DFT results

r²SCAN gives cubic Rh3In3Ge4 (211) [Im-3m] a surface energy σ of 1.06 J/m2.
r²SCAN gives rhombohedral BaCa2Zn4ON4 (01-18) [R-3m] a surface energy σ of 0.66 J/m2.
r²SCAN gives orthorhombic LiAl2NbN4 (110) [Pmn21] a surface energy σ of 1.57 J/m2.
r2SCAN+rVV10 predicts that the (100) surface of KNaMg2H2F4 [Cmmm] has a surface energy σ of 0.85 J/m2.
r²SCAN gives tetragonal MoAlP (001) [P4/nmm] a surface energy σ of 1.13 J/m2.
r²SCAN predicts that the (110) surface of BaZnClF3 [Cmc21] has a surface energy σ of 0.31 J/m2.
r²SCAN predicts that the (010) surface of Ta8MoGa2Sn [Cccm] has a surface energy σ of 2.05 J/m2.
r²SCAN gives the (11-23) surface of ZrW2N4 [P-31m] a surface energy σ of 2.10 J/m2.
GGA-PBEsol predicts that orthorhombic ScNiC2 (211) [Amm2] (non-spin-polarized) has a surface energy σ of 1.91 J/m2.
r²SCAN predicts that orthorhombic CsSnSb (102) [Pnma] has a surface energy σ of 0.15 J/m2.
r²SCAN predicts that the (01-12) surface of ZnGe4Te5 [P3m1] has a surface energy σ of 0.31 J/m2.
r²SCAN predicts that the (10-10) surface of Ag2InAlO4 [P-3m1] has a surface energy σ of 0.58 J/m2.